[r²SCAN] KSrCu (space group P-3m1): resistivity ρ at 300 K = 7 μΩ cm
[r²SCAN] Li2Mg2In intermetallic (space group #166): heat of formation = -0.2 eV per atom
[GGA-PBEsol] holmium magnesium titanium oxide Ho2MgTiO6 (space group #11): volume per atom = 11 Å³ per atom
[phonons alone in PBEsol, at 300 K] tetragonal GeP (space group #107): electronic mean free path ℓ at T = 300 K = 20.2 nm